First-principles data

[DFT-r2SCAN] Ge1.111Si1.889N4 in P6_3/m, hexagonal, random substitutional alloy: mean separation between nearest-neighbor germanium and nitrogen atoms = 1.83 angstrom, mean separation between nearest-neighbor silicon and nitrogen atoms = 1.74 angstrom
[DFT-r2SCAN] Ta0.5Ti1.5GaC in P6_3/mmc, hexagonal, random substitutional alloy: mean separation between nearest-neighbor tantalum and carbon atoms = 2.15 angstrom, mean separation between nearest-neighbor titanium and carbon atoms = 2.12 angstrom
[r²SCAN+rVV10] In0.111Al0.889Sb in F-43m, cubic, random substitutional alloy: mean separation between nearest-neighbor indium and antimony atoms = 2.80 angstrom, mean separation between nearest-neighbor aluminum and antimony atoms = 2.67 angstrom
[DFT-r2SCAN] Y3Ga0.75Al0.25C in Pm-3m, cubic, random substitutional alloy: mean separation between nearest-neighbor yttrium and gallium atoms = 3.44 angstrom, mean separation between nearest-neighbor yttrium and aluminum atoms = 3.45 angstrom
[r²SCAN+rVV10] Pt0.619Ir0.381S2 in P-3m1, trigonal, random substitutional alloy: mean separation between nearest-neighbor platinum and sulfur atoms = 2.39 angstrom, mean separation between nearest-neighbor iridium and sulfur atoms = 2.36 angstrom
[DFT-r2SCAN] Ag3Sn0.5Sb0.5 in Pmmn, orthorhombic, random substitutional alloy: mean separation between nearest-neighbor silver and tin atoms = 3.00 angstrom, mean separation between nearest-neighbor silver and antimony atoms = 3.03 angstrom
[DFT-r2SCAN] Sr0.7Ca1.3CuO3 in Immm, orthorhombic, random substitutional alloy: mean separation between nearest-neighbor strontium and oxygen atoms = 2.55 angstrom, mean separation between nearest-neighbor calcium and oxygen atoms = 2.48 angstrom
[DFT-r2SCAN] Nb3Te0.5Pb0.5 in Pm-3n, cubic, random substitutional alloy: mean separation between nearest-neighbor niobium and tellurium atoms = 2.95 angstrom, mean separation between nearest-neighbor niobium and lead atoms = 2.98 angstrom
[r²SCAN+rVV10] Bi2Ge0.75Mn0.25Te4 in R-3m, rhombohedral, random substitutional alloy: mean separation between nearest-neighbor germanium and tellurium atoms = 2.99 angstrom, mean separation between nearest-neighbor manganese and tellurium atoms = 2.93 angstrom
[DFT-r2SCAN] Ti1.167V3.833Se4 in I4/m, tetragonal, random substitutional alloy: mean nearest-neighbour Ti–Ti distance = 2.87 angstrom, mean separation between nearest-neighbor titanium and vanadium atoms = 2.79 angstrom, mean separation between nearest-neighbor titanium and selenium atoms = 2.64 angstrom, mean nearest-neighbour V–V distance = 2.78 angstrom, mean separation between nearest-neighbor vanadium and selenium atoms = 2.62 angstrom
[DFT-r2SCAN] Ta0.5Nb0.5ON in P21/c, random alloy: mean separation between nearest-neighbor tantalum and oxygen atoms = 2.07 angstrom, mean separation between nearest-neighbor tantalum and nitrogen atoms = 2.11 angstrom, mean separation between nearest-neighbor niobium and oxygen atoms = 2.09 angstrom, mean separation between nearest-neighbor niobium and nitrogen atoms = 2.11 angstrom
[DFT-r2SCAN] Cu2Cd0.25Co0.75SnS4 in I-42m, random alloy: mean separation between nearest-neighbor cadmium and sulfur atoms = 2.52 angstrom, mean separation between nearest-neighbor cobalt and sulfur atoms = 2.29 angstrom
[DFT-r2SCAN] Ge0.119Ti0.881O2 in P4_2/mnm, tetragonal, random substitutional alloy: mean separation between nearest-neighbor germanium and oxygen atoms = 1.90 angstrom, mean separation between nearest-neighbor titanium and oxygen atoms = 1.96 angstrom
[DFT-r2SCAN] Lu1.5Gd0.5O3 in Ia-3, cubic, random substitutional alloy: mean separation between nearest-neighbor lutetium and oxygen atoms = 2.24 angstrom, mean separation between nearest-neighbor gadolinium and oxygen atoms = 2.31 angstrom
[DFT-r2SCAN] Hf0.25V0.75N in Fm-3m, cubic, random substitutional alloy: mean separation between nearest-neighbor hafnium and nitrogen atoms = 2.17 angstrom, mean separation between nearest-neighbor vanadium and nitrogen atoms = 2.14 angstrom
[r²SCAN+rVV10] Bi4Te2.25Se0.75 in R-3m, rhombohedral, random substitutional alloy: mean separation between nearest-neighbor bismuth and tellurium atoms = 3.16 angstrom, mean separation between nearest-neighbor bismuth and selenium atoms = 3.02 angstrom